First-principles data

We ran PET-OMAD-S (machine-learned potential) on ordered NiGe0.125Si0.875 (space group No. 8) (biaxial ε∥ = -1.6%, (001) plane) and found that its volume is 11.8 Å³ per atom.
When NbW3S7Se (space group Pm) (-1% uniaxial strain along [100]) is calculated with PBE+D3(BJ), the volume is 17.8 Å³ per atom.
We ran PBE on TiNbO4 (space group No. 65) (under uniaxial strain of +2% in the [001] direction) and found that its volume is 11.4 Å³ per atom.
We ran PET-OMat-S (machine-learned potential) on Zr3Ti2O10 (space group I4/mmm) (at 1.5 GPa) and found that its volume is 10.4 Å³ per atom.
We ran PBEsol on KTlAl2F8 (space group No. 65) (biaxial ε∥ = +1%, (001) plane) and found that its volume is 13.6 Å³ per atom.
When La2CoHfO6 (space group No. 123) is calculated with PBEsol, the volume is 12.4 Å³ per atom.
We ran LDA on PbSn2O3 (space group No. 129) and found that its volume is 17.5 Å³ per atom.
We ran PET-OMAD-S (machine-learned potential) on Cu2CdSnTe4 (space group I-42m) (at 0.5 GPa) and found that its volume is 29.3 Å³ per atom.
When Bi3Te2O (space group No. 164) is calculated with PBE+D4, the volume is 28.2 Å³ per atom.
When Ba2PbSnO6 (space group P4/mmm) (-3% biaxial strain in the (001) plane) is calculated with PET-OMAD-S (machine-learned potential), the volume is 14.3 Å³ per atom.
When La2CdSe4 (space group No. 122) is calculated with PET-MAD-S 1.6 (machine-learned potential), the volume is 26.6 Å³ per atom.
We ran PBE on tetragonal SrHfO3 (space group I4/mcm) and found that its volume is 14.0 Å³ per atom.